DFT results

crystal & symmetry & functional & ρ [g/cm3] & formation energy ΔE$_{cp}$ relative to the most competing phases [meV/atom] & Fermi-level density of states [per eV per atom] \\
\hline
Tb$_{2}$SI$_{2}$ & #166 & rev-vdW-DF2 & 6.79 & -55 & 0.26 \\